First-principles data

Ca₄S₅Zn [R-3m], cell parameters taken from Ca₄ZnSe₅
functional: r²SCAN
CBM effective mass: 0.43 m₀

ordered Hg₀.₂Cd₀.₈S₀.₆Se₀.₄ [Imm2], cell parameters taken from HgZn₄S₃Se₂
functional: GGA-PBEsol
CBM effective mass: 0.08 m₀

C₂H₆Mg [P2₁/c]
functional: r²SCAN
CBM effective mass: 0.44 m₀

Ac₂Br₂Si [P-3m1]
functional: rev-vdW-DF2
CBM effective mass: 0.28 m₀